Computed values

Crystal; Space group; System; Method; Remark; Computed lowest direct band-gap energy E_dir [eV]
MgInBr3; Pnma; (010) surface, 7.8 Å film; PBEsol; -; 2.859
CsTeSe₃; P2₁/c; (001) surface plane, 19.6 Å film; r²SCAN; -; 1.085
K₂BeO₂; P2₁/c; (010) surface plane, 11.5 Å film; rev-vdW-DF2; -; 1.708
BaIrGaO₆; P312; -; HSE06; doubtful; 1.137